Simulation summary

the aqueous oxidation of the Si-P bond of SiH2(OH)-PH2 (a cluster model of phosphorus-doped silicon) by H2SO5 (3 extra waters included explicitly, relative to the preassociated etchant at 1 M, multistep oxidation path) was studied in ωB97M-V/SMD//B3LYP-D4 (remark: this method missed its lab check; the change with temperature is unreliable; B3LYP-D4 and ωB97M-V disagree, so the saddle may be misplaced), where its Gibbs energy barrier at 80 °C (largest rise from the reactants or any minimum reached first) equals 98.4 kJ/mol, its log10 of the Eyring rate per bond in s⁻¹ (80 °C, 1 mol/L of preassociated etchant) equals -1.7, its Gibbs energy barrier at 130 °C (largest rise from the reactants or any minimum reached first) equals 107.2 kJ/mol and its log10 of the Eyring rate per bond in s⁻¹ (130 °C, 1 mol/L of preassociated etchant) equals -1.0. the Si–O bond-breaking reaction between the F⁻ ion and Si(OH)$_3$-OH under aqueous conditions (4 added explicit waters, c(etchant) = 1 mol/L, along the associative path) was studied in ωB97M-V/SMD//B3LYP-D4 (remark: this method missed its lab check; the change with temperature is unreliable), where its Gibbs energy barrier at 80 °C (largest rise from the reactants or any minimum reached first) equals 82.6 kJ/mol and its log10 of the Eyring rate per bond in s⁻¹ (80 °C, 1 mol/L of etchant) equals 0.6. Within ωB97M-V/SMD//B3LYP-D4, the aqueous-phase hydrolysis of the Si-N linkage by water in the Si(CH$_3$)$_2$(NH$_2$)-NHSiH$_3$ cluster representing SiCN (pure water, 3 explicit water molecules added, via the associative pathway) (remark: this method missed its lab check; the change with temperature is unreliable; rough, as its top isn't a saddle; ωB97M-V's Si-N barriers are far below those from measured etch rates) is found to have a Gibbs energy barrier at 80 °C (largest rise from the reactants or any minimum reached first) of 93.5 kJ/mol, a log10 of the Eyring rate per bond in s⁻¹ (80 °C, in pure water) of -1.0, a Gibbs energy barrier at 160 °C (largest rise from the reactants or any minimum reached first) of 108.3 kJ/mol and a log10 of the Eyring rate per bond in s⁻¹ (160 °C, in pure water) of -0.1. Within ωB97M-V/SMD//B3LYP-D4, the aqueous-phase hydrolysis of the Si-O linkage by water in the Si(OH)$_2$F-OSiH$_3$ cluster representing SiO$_2$ (microsolvated with 1 extra H2O, in neat H2O, associative (via adduct)) (remark: this method missed its lab check; the change with temperature is unreliable) is found to have a Gibbs energy barrier at 80 °C (largest rise from the reactants or any minimum reached first) of 90.4 kJ/mol, a log10 of the Eyring rate per bond in s⁻¹ (80 °C, in pure water) of -0.5, a Gibbs energy barrier at 160 °C (largest rise from the reactants or any minimum reached first) of 104.6 kJ/mol and a log10 of the Eyring rate per bond in s⁻¹ (160 °C, in pure water) of 0.3. Within ωB97M-V/SMD//B3LYP-D4, the aqueous cleavage of the Si-Si bond of SiH(SiH3)2-SiH3 (a cluster model of silicon) by HF2⁻ (no further explicit waters, etchant at 1 mol/L, direct path with no adduct) (remark: this method missed its lab check; the change with temperature is unreliable; B3LYP-D4 and ωB97M-V disagree, so the saddle may be misplaced; a lower path may exist; with so few waters the barrier may be far off) is found to have a Gibbs energy barrier at 80 °C (largest rise from the reactants or any minimum reached first) of 89.8 kJ/mol and a log10 of the Eyring rate per bond in s⁻¹ (80 °C, 1 mol/L of etchant) of -0.4. hydrolysis of the Si–N bond in the silicon nitride cluster model Si(OH)$_3$-NHSiH$_3$ by water in aqueous solution (pure water, 6 explicit water molecules added, via the associative pathway) was studied in ωB97M-V/SMD//B3LYP-D4 (remark: this method missed its lab check; the change with temperature is unreliable; ωB97M-V's Si-N barriers are far below those from measured etch rates), where its Gibbs energy barrier at 80 °C (largest rise from the reactants or any minimum reached first) equals 82.1 kJ/mol, its log10 of the Eyring rate per bond in s⁻¹ (80 °C, in pure water) equals 0.7, its Gibbs energy barrier at 160 °C (largest rise from the reactants or any minimum reached first) equals 98.3 kJ/mol and its log10 of the Eyring rate per bond in s⁻¹ (160 °C, in pure water) equals 1.1. Within ωB97M-V/SMD//B3LYP-D4, the aqueous reaction Si(NH$_2$)$_2$(OH)-NH$_2$ + HF + H$_3$PO$_4$ (Si–N cleavage, silicon nitride cluster model) (with 3 extra water molecules treated explicitly, 1 mol L⁻¹ preassembled etchant, via an associative pathway) (remark: this method missed its lab check; the change with temperature is unreliable; ωB97M-V's Si-N barriers are far below those from measured etch rates) is found to have a Gibbs energy barrier at 80 °C (largest rise from the reactants or any minimum reached first, even off the path) of 42.7 kJ/mol, a log10 of the Eyring rate per bond in s⁻¹ (80 °C, 1 mol/L of preassociated etchant) of 6.5, a Gibbs energy barrier at 160 °C (largest rise from the reactants or any minimum reached first, even off the path) of 42.7 kJ/mol and a log10 of the Eyring rate per bond in s⁻¹ (160 °C, 1 mol/L of preassociated etchant) of 7.8. Within ωB97M-V/SMD//B3LYP-D4, the cleavage of the Si–Si bond in the Si cluster model Si(SiH$_3$)(OH)$_2$-SiH$_3$ by aqueous OH⁻ (associative path, 1 extra explicit water, 1 M etchant) (remark: this method missed its lab check; the change with temperature is unreliable; with so few waters the barrier may be far off) is found to have a Gibbs energy barrier at 80 °C (largest rise from the reactants or any minimum reached first) of 43.2 kJ/mol and a log10 of the Eyring rate per bond in s⁻¹ (80 °C, 1 mol/L of etchant) of 6.5.